Computed values

With RPBE ΔSCF on r²SCAN+rVV10 geometries, we obtain for a surface Co atom (bonded to 9 Co, and to F of the adsorbate; 0.1 Å above the adsorbate-free surface's top heavy atom; one of 3 alike) beside adsorbed atomic F on Co(0001) (clean surface) (coverage = 1.19/nm2) (remark: its lab check passed, but had no case like this; about the mean of a spin-split line) a cobalt 2p3/2 core-electron binding energy shift (ΔCEBE) from the same level in the substrate of -0.18 eV.